Simulation summary

1. CoOs3Si4 (#229): r²SCAN shear modulus G 115 GPa, Young's modulus 305 GPa
2. K6H4O (#167): r2SCAN+rVV10 shear modulus G 7 GPa, Young's modulus 18 GPa
3. Ti8Ta24CuHg7 (#99): r²SCAN shear modulus G 54 GPa, Young's modulus 145 GPa
4. RaNiC2 (#129): r2SCAN+rVV10 shear modulus G 22 GPa, Young's modulus 58 GPa
5. Cu2RuO5 (#107): r2SCAN+U+rVV10 shear modulus G 25 GPa, Young's modulus 62 GPa
6. diamond (C): r²SCAN shear modulus G 548 GPa, Young's modulus 1171 GPa [experiment: shear modulus = 535.7 GPa (diamond, isotropic polycrystal average), Young's modulus = 1100 GPa (diamond, approximate value)]
7. CaRuAl2 (Cmcm): r²SCAN shear modulus G 30 GPa, Young's modulus 77 GPa
8. Na3PbNb4O12 (#204): r²SCAN shear modulus G 97 GPa, Young's modulus 239 GPa
9. LiZr3Cd3TlB4 (#156): r²SCAN shear modulus G 53 GPa, Young's modulus 132 GPa
10. Ti13W2O32 (C2): r2SCAN+rVV10 shear modulus G 65 GPa, Young's modulus 172 GPa
11. LaMgGe (P4/nmm): r²SCAN shear modulus G 43 GPa, Young's modulus 104 GPa
12. Bi4FeGa3O12 (#161): r2SCAN+U shear modulus G 39 GPa, Young's modulus 106 GPa
13. CaNdSc4O8 (P21/c): r²SCAN shear modulus G 90 GPa, Young's modulus 229 GPa
14. L12 TaRh3 (Pm-3m): r²SCAN shear modulus G 165 GPa, Young's modulus 416 GPa
15. Sc3ZrN4 (#139): r²SCAN shear modulus G 176 GPa, Young's modulus 421 GPa
16. TlAuS2 (#100): r²SCAN shear modulus G 12 GPa, Young's modulus 30 GPa
17. LiMg4AlV4O10 (C2/m): r2SCAN+U shear modulus G 119 GPa, Young's modulus 290 GPa
18. Li2SrO2 (#62): r²SCAN shear modulus G 49 GPa, Young's modulus 124 GPa
19. Ag2AlBO4 (#82): r²SCAN shear modulus G 46 GPa, Young's modulus 127 GPa
20. Ag7Hg4AlSn3MoTe8Se8 (#1): r2SCAN+rVV10 shear modulus G 12 GPa, Young's modulus 32 GPa
21. hR24-WB3: GGA-PBEsol shear modulus G 249 GPa, Young's modulus 585 GPa
22. NaHf2TaAl10Si (#129): r²SCAN shear modulus G 74 GPa, Young's modulus 176 GPa
23. Zn13VO14 (P3): r²SCAN shear modulus G 40 GPa, Young's modulus 109 GPa
24. Cu4ScO5 (#87): r2SCAN+rVV10 shear modulus G 39 GPa, Young's modulus 109 GPa
25. Li2CuO2 (#71): r2SCAN+U+rVV10 shear modulus G 50 GPa, Young's modulus 130 GPa
26. CaGd3Y4N8 (I4/mmm): r²SCAN shear modulus G 103 GPa, Young's modulus 254 GPa
27. ordered ZrGe0.125Si0.875 (#6): GGA-PBEsol shear modulus G 97 GPa, Young's modulus 240 GPa
28. TiW2Au (P42/mmc): r²SCAN shear modulus G 75 GPa, Young's modulus 204 GPa
29. KTi5O4 (#186): r2SCAN+rVV10 shear modulus G 115 GPa, Young's modulus 282 GPa
30. Ni3Se8 (#148): r²SCAN shear modulus G 41 GPa, Young's modulus 100 GPa
31. Sc6Os6Ga16Sn (#225): r²SCAN shear modulus G 71 GPa, Young's modulus 178 GPa
32. MgB2N2 (R-3m): r2SCAN+rVV10 shear modulus G 241 GPa, Young's modulus 553 GPa